crystal, case, method, remark, result
"GaMe3 adsorbed on dried amorphous SiO2, with strained, exposed Si and 1.4 free OH per nm²", "coverage 0.69 × 10¹⁴ cm⁻², molecular state", r²SCAN+rVV10, "one small patch, and a learned potential made the glass; the surface is metastable, as it has a lower form; at best metastable, as a reacted form is lower in r2SCAN+rVV10", minimum Ga-O distance between adsorbate Ga and surface O 2.29 Å; largest change in gallium-carbon bond length on adsorption 0.014 Å
"adsorption system of GaI3 on hydroxylated Al2O3(0001) (α phase), 15.3 bridging OH nm^-2", "coverage 0.73 × 10¹⁴ cm⁻², molecular state", r²SCAN+rVV10, -, minimum Ga-O distance between adsorbate Ga and surface O 1.93 Å; shortest H···I hydrogen-bond distance (surface O-H donor) 2.49 Å; largest change in gallium-iodine bond length on adsorption 0.104 Å